DFT (r2SCAN) gives Hf3C2N in P-3m1 an EFG Vzz (C) of 0.29 ×10²¹ V/m², an asymmetry parameter of the electric field gradient at C of 0.00, an EFG Vzz (N) of -0.80 ×10²¹ V/m², an asymmetry parameter of the electric field gradient at N of 0.00, an absolute value of eQV_zz/h at the nitrogen nucleus of 0.395 MHz and a highest-frequency N NQR line of 0.296 MHz.

DFT (r2SCAN) gives La2Ni2Sb in P4/mbm an EFG Vzz (La) of -6.63 ×10²¹ V/m², an asymmetry parameter of the electric field gradient at La of 0.55, an absolute value of eQV_zz/h at the lanthanum nucleus of 33.0 MHz, a highest-frequency La NQR line of 6.85 MHz, an EFG Vzz (Ni) of 7.46 ×10²¹ V/m² and an asymmetry parameter of the electric field gradient at Ni of 0.09.

DFT (r2SCAN) gives CaPtP in P213 an EFG Vzz (Ca) of 1.06 ×10²¹ V/m², an asymmetry parameter of the electric field gradient at Ca of 0.00, an absolute value of eQV_zz/h at the calcium nucleus of 1.05 MHz, a highest-frequency Ca NQR line of 0.225 MHz, an EFG Vzz (P) of -1.35 ×10²¹ V/m² and an asymmetry parameter of the electric field gradient at P of 0.00.

DFT (r2SCAN) predicts that ScNbPd2Sn2 in Pmn21 has an EFG Vzz (Sc) of 0.99 ×10²¹ V/m², an asymmetry parameter of the electric field gradient at Sc of 0.38, an absolute value of eQV_zz/h at the scandium nucleus of 5.28 MHz, a highest-frequency Sc NQR line of 1.11 MHz, an EFG Vzz (Nb) of -2.27 ×10²¹ V/m² and an asymmetry parameter of the electric field gradient at Nb of 0.57.

DFT (r2SCAN) gives Ra2EuWO6 in Fm-3m an EFG Vzz (Ra) of 0.00 ×10²¹ V/m², an EFG Vzz (W) of 0.04 ×10²¹ V/m², an asymmetry parameter of the electric field gradient at W of 0.15, an EFG Vzz (O) of -0.08 ×10²¹ V/m², an asymmetry parameter of the electric field gradient at O of 0.02 and an absolute value of eQV_zz/h at the oxygen nucleus of 0.050 MHz.

r²SCAN+rVV10 gives β-ZrNI an EFG Vzz (Zr) of 0.57 ×10²¹ V/m², an asymmetry parameter of the electric field gradient at Zr of 0.00, an absolute value of eQV_zz/h at the zirconium nucleus of 2.42 MHz, a highest-frequency Zr NQR line of 0.725 MHz, an EFG Vzz (N) of -1.28 ×10²¹ V/m² and an asymmetry parameter of the electric field gradient at N of 0.00.

r²SCAN+U gives K2PuW3O12 in R-3m an EFG Vzz (K) of -0.42 ×10²¹ V/m², an asymmetry parameter of the electric field gradient at K of 0.88, an absolute value of eQV_zz/h at the potassium nucleus of 0.608 MHz, a highest-frequency K NQR line of 0.341 MHz, an EFG Vzz (W) of -22.2 ×10²¹ V/m² and an asymmetry parameter of the electric field gradient at W of 0.62.

DFT (r2SCAN) gives V3Ni2N in P4132 an EFG Vzz (V) of 5.41 ×10²¹ V/m², an asymmetry parameter of the electric field gradient at V of 0.74, an absolute value of eQV_zz/h at the vanadium nucleus of 6.80 MHz, a highest-frequency V NQR line of 1.37 MHz, an EFG Vzz (Ni) of 0.35 ×10²¹ V/m² and an asymmetry parameter of the electric field gradient at Ni of 0.21.

DFT (r2SCAN) gives NbFeGe in P-62m an EFG Vzz (Nb) of 2.82 ×10²¹ V/m², an asymmetry parameter of the electric field gradient at Nb of 0.48, an absolute value of eQV_zz/h at the niobium nucleus of 21.8 MHz, a highest-frequency Nb NQR line of 3.56 MHz, an EFG Vzz (Fe) of -1.01 ×10²¹ V/m² and an asymmetry parameter of the electric field gradient at Fe of 0.47.

DFT (r2SCAN) predicts that La2W3O12 in C2/c has an EFG Vzz (La) of -5.48 ×10²¹ V/m², an asymmetry parameter of the electric field gradient at La of 0.17, an absolute value of eQV_zz/h at the lanthanum nucleus of 27.3 MHz and a highest-frequency La NQR line of 5.83 MHz.

r²SCAN+U predicts that Sr2MnPaO6 in I4/mmm has an EFG Vzz (Sr) of 0.78 ×10²¹ V/m², an asymmetry parameter of the electric field gradient at Sr of 0.00, an absolute value of eQV_zz/h at the strontium nucleus of 5.74 MHz, a highest-frequency Sr NQR line of 0.956 MHz, an EFG Vzz (Mn) of -3.03 ×10²¹ V/m² and an asymmetry parameter of the electric field gradient at Mn of 0.01.

DFT (r2SCAN) gives BaIn3 in P63/mmc an EFG Vzz (Ba) of -2.38 ×10²¹ V/m², an asymmetry parameter of the electric field gradient at Ba of 0.00, an absolute value of eQV_zz/h at the barium nucleus of 13.6 MHz, a highest-frequency Ba NQR line of 6.79 MHz, an EFG Vzz (In) of 0.99 ×10²¹ V/m² and an asymmetry parameter of the electric field gradient at In of 0.92.

DFT (r2SCAN) gives Ba2Ag2CoO2Se2 in I4/mmm an EFG Vzz (Ag) of -1.67 ×10²¹ V/m², an asymmetry parameter of the electric field gradient at Ag of 0.01, an EFG Vzz (Ba) of 0.57 ×10²¹ V/m², an asymmetry parameter of the electric field gradient at Ba of 0.90, an absolute value of eQV_zz/h at the barium nucleus of 3.23 MHz and a highest-frequency Ba NQR line of 1.82 MHz.

r²SCAN+U gives ScW4O12 in C2/m an EFG Vzz (Sc) of -4.96 ×10²¹ V/m², an asymmetry parameter of the electric field gradient at Sc of 0.53, an absolute value of eQV_zz/h at the scandium nucleus of 26.4 MHz and a highest-frequency Sc NQR line of 5.49 MHz.

DFT (r2SCAN) gives ScMnRh6 in P4/mmm an EFG Vzz (Sc) of -0.06 ×10²¹ V/m², an asymmetry parameter of the electric field gradient at Sc of 0.00, an absolute value of eQV_zz/h at the scandium nucleus of 0.319 MHz, a highest-frequency Sc NQR line of 0.068 MHz, an EFG Vzz (Mn) of 0.30 ×10²¹ V/m² and an asymmetry parameter of the electric field gradient at Mn of 0.00.

r²SCAN+U predicts that Na4TlCu3F12 in Im-3 has an EFG Vzz (Na) of 0.71 ×10²¹ V/m², an asymmetry parameter of the electric field gradient at Na of 0.00, an absolute value of eQV_zz/h at the sodium nucleus of 1.77 MHz, a highest-frequency Na NQR line of 0.887 MHz, an EFG Vzz (Tl) of 0.00 ×10²¹ V/m² and an EFG Vzz (Cu) of -16.3 ×10²¹ V/m².

DFT (r2SCAN) gives SrCoGe3 in Cmmm an EFG Vzz (Sr) of 1.88 ×10²¹ V/m², an asymmetry parameter of the electric field gradient at Sr of 0.59, an absolute value of eQV_zz/h at the strontium nucleus of 13.9 MHz, a highest-frequency Sr NQR line of 2.24 MHz, an EFG Vzz (Co) of 3.82 ×10²¹ V/m² and an asymmetry parameter of the electric field gradient at Co of 0.85.

r²SCAN+rVV10 gives C8H9BO5 in P-1 an EFG Vzz (B) of 3.00 ×10²¹ V/m², an asymmetry parameter of the electric field gradient at B of 0.37, an absolute value of eQV_zz/h at the boron nucleus of 2.95 MHz and a highest-frequency B NQR line of 1.51 MHz.

DFT (r2SCAN) gives Fe6NiRh5 in Immm an EFG Vzz (Ni) of 1.95 ×10²¹ V/m², an asymmetry parameter of the electric field gradient at Ni of 0.01, an absolute value of eQV_zz/h at the nickel nucleus of 7.63 MHz and a highest-frequency Ni NQR line of 3.82 MHz.

DFT (r2SCAN) gives SrNbF7 in P21/m an EFG Vzz (Sr) of 1.59 ×10²¹ V/m², an asymmetry parameter of the electric field gradient at Sr of 0.82, an absolute value of eQV_zz/h at the strontium nucleus of 11.7 MHz, a highest-frequency Sr NQR line of 1.84 MHz, an EFG Vzz (Nb) of -3.44 ×10²¹ V/m² and an asymmetry parameter of the electric field gradient at Nb of 0.27.

DFT (r2SCAN) gives Ni2Cu3In in P6/mmm an EFG Vzz (Ni) of -0.16 ×10²¹ V/m², an asymmetry parameter of the electric field gradient at Ni of 0.00, an absolute value of eQV_zz/h at the nickel nucleus of 0.632 MHz, a highest-frequency Ni NQR line of 0.316 MHz, an EFG Vzz (Cu) of 5.08 ×10²¹ V/m² and an asymmetry parameter of the electric field gradient at Cu of 0.86.

DFT (r2SCAN) gives ordered PbZr0.6Ti0.4O3 in Cmm2 an EFG Vzz (Ti) of 1.96 ×10²¹ V/m², an asymmetry parameter of the electric field gradient at Ti of 0.26, an absolute value of eQV_zz/h at the titanium nucleus of 11.7 MHz and a highest-frequency Ti NQR line of 2.49 MHz.

DFT (r2SCAN) predicts that CuZnGaSe3 in Cm has an EFG Vzz (Cu) of 2.03 ×10²¹ V/m², an asymmetry parameter of the electric field gradient at Cu of 0.41, an absolute value of eQV_zz/h at the copper nucleus of 10.8 MHz, a highest-frequency Cu NQR line of 5.55 MHz, an EFG Vzz (Zn) of 1.48 ×10²¹ V/m² and an asymmetry parameter of the electric field gradient at Zn of 0.91.

r²SCAN+U+rVV10 gives CsNaMnBr4 in P21/m an EFG Vzz (Cs) of -4.11 ×10²¹ V/m², an asymmetry parameter of the electric field gradient at Cs of 0.35, an absolute value of eQV_zz/h at the cesium nucleus of 0.341 MHz, a highest-frequency Cs NQR line of 0.072 MHz, an EFG Vzz (Na) of -0.65 ×10²¹ V/m² and an asymmetry parameter of the electric field gradient at Na of 0.47.

r²SCAN+U+rVV10 predicts that TlCrGe2Cl8 in P-3 has an EFG Vzz (Tl) of -8.29 ×10²¹ V/m², an asymmetry parameter of the electric field gradient at Tl of 0.00, an EFG Vzz (Cr) of -0.193 ×10²¹ V/m², an asymmetry parameter of the electric field gradient at Cr of 0.00, an absolute value of eQV_zz/h at the chromium nucleus of 0.699 MHz and a highest-frequency Cr NQR line of 0.350 MHz.

r²SCAN+U predicts that Sr2Pb2YCu3O8 in Pmna has an EFG Vzz (Y) of -2.46 ×10²¹ V/m² and an asymmetry parameter of the electric field gradient at Y of 0.30.

r²SCAN+U predicts that Cs2UOI5 in I4mm has an EFG Vzz (Cs) of 1.24 ×10²¹ V/m², an asymmetry parameter of the electric field gradient at Cs of 0.24, an absolute value of eQV_zz/h at the cesium nucleus of 0.103 MHz, a highest-frequency Cs NQR line of 0.022 MHz, an EFG Vzz (O) of -0.44 ×10²¹ V/m² and an asymmetry parameter of the electric field gradient at O of 0.00.

r²SCAN+rVV10 gives KAcSeS in R3m an EFG Vzz (K) of -0.57 ×10²¹ V/m², an asymmetry parameter of the electric field gradient at K of 0.00, an absolute value of eQV_zz/h at the potassium nucleus of 0.832 MHz, a highest-frequency K NQR line of 0.416 MHz, an EFG Vzz (Ac) of 11.8 ×10²¹ V/m² and an asymmetry parameter of the electric field gradient at Ac of 0.00.

r²SCAN+rVV10 predicts that Cs2HgBe2I6 in P-1 has an EFG Vzz (Cs) of -2.79 ×10²¹ V/m², an asymmetry parameter of the electric field gradient at Cs of 0.44, an absolute value of eQV_zz/h at the cesium nucleus of 0.232 MHz, a highest-frequency Cs NQR line of 0.049 MHz, an EFG Vzz (Be) of -0.26 ×10²¹ V/m² and an asymmetry parameter of the electric field gradient at Be of 0.80.

r²SCAN+rVV10 gives Tl2U2HfSe6 in C2/m an EFG Vzz (Tl) of -5.57 ×10²¹ V/m², an asymmetry parameter of the electric field gradient at Tl of 0.12, an EFG Vzz (Hf) of -3.75 ×10²¹ V/m², an asymmetry parameter of the electric field gradient at Hf of 0.29, an absolute value of eQV_zz/h at the hafnium nucleus of 306 MHz and a highest-frequency Hf NQR line of 65.0 MHz.

r²SCAN+rVV10 predicts that SnSbTe4 in C2/m has an EFG Vzz (Sn) of 6.22 ×10²¹ V/m², an asymmetry parameter of the electric field gradient at Sn of 0.12, an EFG Vzz (Sb) of 8.04 ×10²¹ V/m², an asymmetry parameter of the electric field gradient at Sb of 0.13, an absolute value of eQV_zz/h at the antimony nucleus of 106 MHz and a highest-frequency Sb NQR line of 31.6 MHz.

DFT (r2SCAN) gives YPdGe2 in Cmcm an EFG Vzz (Y) of 3.81 ×10²¹ V/m², an asymmetry parameter of the electric field gradient at Y of 0.06, an EFG Vzz (Pd) of -4.32 ×10²¹ V/m², an asymmetry parameter of the electric field gradient at Pd of 0.30, an absolute value of eQV_zz/h at the palladium nucleus of 69.0 MHz and a highest-frequency Pd NQR line of 20.4 MHz.